Formula & Symmetry & Method & Remark & Electron effective mass m* [m0] \\
\hline
SnSi4C5 & I-4m2 & DFT (r2SCAN) & - & 0.30 \\
InGe2NbO8 & I-4m2 & v2-sregTM & - & 1.45 \\
Ba2LuAsO6 & Fm-3m & DFT (LDA) & - & 0.38 \\
SrCaSc2N2O2 & Pm & DFT (r2SCAN) & doubtful & 0.51 \\
Li2YO6I & R-3 & mBJ & - & 0.92 \\
CsAlSe3 & Cc & LAK & doubtful & 1.28 \\
HfSnS4 & Pnc2 & MS-B86bl & doubtful: the gap is so narrow that the bands may be inverted & 0.22 \\
GaB4As4Sb & Imm2 & hybrid DFT (HSE06) & - & 0.31 \\
Na2ScBO4 & I-4 & AM05 & - & 0.56 \\
InSbS4 & P2/m & DFT (LDA) & doubtful: the gap is so narrow that the bands may be inverted & 0.59 \\
SnGe5Se5Te & P3m1 & TPSS & - & 0.30 \\
CaTaVO6 & Cm & AM05+U & doubtful & 4.66 \\
K2ZrF6 & P-31m & r²SCAN+D3(BJ)-ATM & - & 2.49 \\
NaIrSSe & R3m & DFT (r2SCAN) & - & 0.34 \\
CsSr2O6I & R-3 & rMGGAC & - & 0.60 \\
Mo2SnPbO8 & P21 & DFT (PBEsol) & doubtful & 4.26 \\
NaSrAlH6 & F-43m & hybrid DFT (HSE06) & - & 0.50 \\
K6AgAuO2 & P-6m2 & AM05 & doubtful & 0.70 \\
In2SnSe5 & P1 & mBJ & - & 0.33 \\
LiMgTeI & P3m1 & DFT (PBEsol) & - & 0.20 \\
SiBiSe3 & P-31m & TASK & - & 0.46 \\
Au3TaSe2Te2 & Cmm2 & DFT (PBEsol) & - & 0.23 \\
Rb2Li2OBr2 & I4/mmm & DFT (PBEsol) & - & 0.35 \\
ScGa2AlN4 & R-3m & OFR2 & - & 0.54 \\